Pb6SnGeI16, 2D sheet
functional: PBE+D3
remark: doubtful: it includes the strain energy of another functional's geometry
E_mix (reference: Pb3SnI8 and Pb3GeI8 sheets of the same type): -0.150 meV/atom